First-principles data

At the r2SCAN level, Na2N2F (R-3m) shows a NN N–N separation of 1.16 angstrom and a NN Na–F separation of 2.31 angstrom. According to r2SCAN+rVV10, K5GaI6 (C2/m) has a NN Ga–I separation of 3.37 angstrom and a NN K–I separation of 3.46 angstrom. According to r2SCAN, In5TaHf6 (Cmmm) has a NN Hf–In separation of 2.99 angstrom and a NN Hf–Ta separation of 3.00 angstrom. At the r2SCAN level, CdLiKH4 (P63) shows a NN Cd–H separation of 1.81 angstrom, a NN Li–H separation of 1.82 angstrom and a NN K–H separation of 2.83 angstrom. According to r2SCAN, AuFeLa4 (C2/c) has a NN La–Fe separation of 2.88 angstrom and a NN La–Au separation of 3.18 angstrom. At the r2SCAN+rVV10 level, HgCuTeCl (Pbam) shows a NN Cu–Cl separation of 2.22 angstrom, a NN Cu–Te separation of 2.50 angstrom and a NN Hg–Te separation of 2.69 angstrom. At the r2SCAN level, PuKF4 (P4/mmm) shows a NN Pu–F separation of 2.40 angstrom and a NN K–F separation of 2.67 angstrom. According to r2SCAN, Mo2YSiC (Cmcm) has a NN Mo–C separation of 1.98 angstrom, a NN Mo–Si separation of 2.51 angstrom and a NN Y–C separation of 2.69 angstrom. At the r2SCAN level, Sr2RbAtO6 (R-3) shows a NN At–O separation of 2.00 angstrom, a NN Sr–O separation of 2.47 angstrom and a NN Rb–O separation of 2.79 angstrom. According to r2SCAN, Al3CrV4 (Pmmm) has a NN V–Al separation of 2.63 angstrom, a NN Al–Al separation of 2.65 angstrom, a NN Cr–Al separation of 2.65 angstrom and a NN V–V separation of 2.65 angstrom. At the r2SCAN level, PuBiRb2O6 (Fm-3m) shows a NN Pu–O separation of 2.02 angstrom, a NN Bi–O separation of 2.33 angstrom and a NN Rb–O separation of 3.07 angstrom. At the r2SCAN+rVV10 level, CuBiBaTe3 (P21/m) shows a NN Cu–Te separation of 2.60 angstrom, a NN Bi–Te separation of 3.10 angstrom and a NN Ba–Te separation of 3.44 angstrom. At the r2SCAN level, In2Ca3O6 (Pmc21) shows a NN In–O separation of 2.08 angstrom and a NN Ca–O separation of 2.25 angstrom. At the r2SCAN level, Mo2W (C2/m) shows a NN Mo–Mo separation of 2.73 angstrom and a NN W–Mo separation of 2.73 angstrom. At the r2SCAN level, ZnH2Se2O6 (P21/c) shows a NN H–O separation of 1.01 angstrom, a NN Se–O separation of 1.67 angstrom and a NN Zn–O separation of 2.05 angstrom. At the r2SCAN level, Al5Au3Ca2 (Cmc21) shows a NN Au–Al separation of 2.59 angstrom, a NN Ca–Au separation of 2.93 angstrom and a NN Ca–Al separation of 3.08 angstrom. According to r2SCAN+rVV10, SrCa2InO (P4/mmm) has a NN Ca–O separation of 2.42 angstrom, a NN Sr–O separation of 2.61 angstrom and a NN Sr–In separation of 3.42 angstrom. According to r2SCAN, Au3Tb3Sb4 (I-43d) has a NN Au–Sb separation of 2.79 angstrom and a NN Tb–Au separation of 3.03 angstrom. At the r2SCAN level, Al4Au4Mg5 (I4/m) shows a NN Au–Al separation of 2.61 angstrom and a NN Mg–Au separation of 2.73 angstrom. At the r2SCAN level, Sc2ZnAl2 (P4/mbm) shows a NN Zn–Al separation of 2.54 angstrom and a NN Sc–Al separation of 2.85 angstrom. At the r2SCAN level, MgZn3Ga (P21/m) shows a NN Zn–Ga separation of 2.46 angstrom, a NN Zn–Zn separation of 2.52 angstrom and a NN Mg–Ga separation of 2.82 angstrom. According to r2SCAN, Sn13Co4La3 (Pm-3n) has a NN Co–Sn separation of 2.62 angstrom, a NN Sn–Sn separation of 3.04 angstrom and a NN La–Sn separation of 3.34 angstrom. According to r2SCAN, Y3Ni8Cu (R3m) has a NN Ni–Ni separation of 2.43 angstrom, a NN Ni–Cu separation of 2.71 angstrom and a NN Y–Ni separation of 2.73 angstrom. According to r2SCAN, Rh3La2As (R-3m) has a NN Rh–As separation of 2.60 angstrom and a NN La–Rh separation of 2.99 angstrom.